* CsCl-type CoSi (Pm-3m), (110) surface, 7.8 Å film: DFT-PBEsol density of states within about 0.2 eV of the Fermi level 0.683 states/eV per atom, spin polarisation near the Fermi level 0.51 %, largest spin moment on one atom 0.229 μB